RhBe3Zn2 (R-3m) by the learned potential PET-MAD, at its own relaxed structure and not DFT's → volume in a learned potential, at its own relaxed structure 11.01 Å³ per atom, formation energy in a learned potential, at its own relaxed structures -0.258 eV per atom, energy above rivals in a learned potential, at its own relaxed structures 115 meV per atom
SrTh<sub>3</sub>RuS<sub>3</sub> (No. 221) by the learned potential PET-MAD, at its own relaxed structure and not DFT's → volume in a learned potential, at its own relaxed structure 24.71 Å³ per atom, formation energy in a learned potential, at its own relaxed structures -1.787 eV per atom, energy above rivals in a learned potential, at its own relaxed structures 2 meV per atom